* Ti-doped monoclinic HfO2 (P21/c) with 6.25% of cation sites substituted, lattice-matched to the polar phase's (001) plane under +2% biaxial strain, own minimum-energy orientation, cation disorder from a single Hf30Ti2O64 SQS: r2SCAN+rVV10 mean atomic charge of Ti from Bader analysis 2.35 e, mean atomic charge of Hf from Bader analysis 2.72 e, mean atomic charge of O from Bader analysis -1.35 e
* monoclinic (P21/c) ZrO2 with Ti on 12.5% of the cation sites, clamped to the polar phase's (001) plane at -2% biaxial strain, in its own lowest orientation, one quasi-random Zr28Ti4O64 cell: r2SCAN+rVV10 mean atomic charge of Ti from Bader analysis 2.35 e, mean atomic charge of Zr from Bader analysis 2.68 e, mean atomic charge of O from Bader analysis -1.32 e